Simulation summary

Task: estimate the HSE06 result for TaNiGa [F-43m].
Answer: calculated Eg (direct) 0.458 eV

As measured, As2S3 (phase not stated) has a smallest direct gap of 2.9 eV (single crystal, optical absorption and reflectivity).
Q: What does mBEEF give for diarsenic trisulfide (As2S3) [Pnma]?
A: The calculated Eg (direct) is 1.472 eV.

Q: What does HSE06 give for KBiSTe [R3m]?
A: The calculated Eg (direct) is 2.072 eV.

Q: What does r²SCAN give for SrLuAuSTe2 [Cmcm]?
A: The calculated Eg (direct) is 1.143 eV.